Calculated properties

Q: What does HSE06@PBE give for trigonal HfSi3C4 (P3m1)?
A: The calculated smallest direct gap is 2.123 eV.

Q: What does LDA give for Lu2GaScO6 (P4/mmm) (at 10 GPa)?
A: The calculated smallest direct gap is 2.422 eV.

Q: What does r²SCAN give for Mg3GaAlO6 (R3m)?
A: The calculated smallest direct gap is 3.814 eV.

Task: estimate the GW (G0W0@PBE) result for trigonal ordered In0.75Sc0.25N (P3m1).
Answer: calculated smallest direct gap 1.001 eV